| Formula | Space group | System | Functional | Remark | Result |
|---|---|---|---|---|---|
| TaMo3 | #123 | neutral Ta-on-Mo antisite (next to 8 Mo), supercell of 32 atoms | DFT-r2SCAN | - | mean outward shift of the defect site's first shell of neighbours 0.023 Å; largest shift of a host atom 0.023 Å |
| Ga2GeO5 | Pnnm | S substituting for O (site 2 of 4), 1 in 20 | optB86b-vdW | - | computed widest gap near the Fermi level 2.167 eV; computed gap between filled and empty levels 2.167 eV |
| RbKAuSb | #11 | neutral vacancy on the Rb sublattice, 32-atom cell, chemical potentials of the pure elements | DFT (LDA) | doubtful: it includes the strain energy of another functional's geometry | defect formation energy 1.53 eV |
| MoCoPt14 | #123 | neutral vacancy on the Pt sublattice (site 4 of 5), supercell of 32 atoms | r2SCAN+rVV10 | - | density of states within about 0.4 eV of the Fermi level 1.020 states/eV per atom; spin polarisation near the Fermi level -0.96 %; net spin moment of the cell 5.774 μB; largest spin moment on one atom 2.327 μB |